Simulation summary

DFT-HSE06 predicts that the As–N complex (AsSi–NC) in 4H-SiC (4H polytype, charge +1, spin 1/2, on the hexagonal site of C and the quasi-cubic site of Si, about Cs symmetry, nucleus: C with 3 Si at 1.88 to 1.91 Å and 1 As at 1.92 Å, 1.92 Å from the atom with the most spin, mean of 2 alike) has a principal ¹³C hyperfine coupling constant of smallest magnitude of 7.40 MHz, a ¹³C hyperfine principal value A_2 (intermediate in magnitude) of 7.70 MHz, a largest-magnitude principal component of the carbon-13 HFC tensor of 22.5 MHz and a part of the ¹³C hyperfine constant a_iso due to core-electron spin polarization of -4.05 MHz.